Computed values

InGaZnO4 in the amorphous state, O atom (bonded to 1 In and 2 Ga at 1.82 to 2.06 Å), defect-free, melt-quenched sample 3 / LAK on r2SCAN geometries (remark: such values missed their lab check; a learned potential made the glass) / electric quadrupole coupling constant C_Q of the O-17 nucleus 4.22 MHz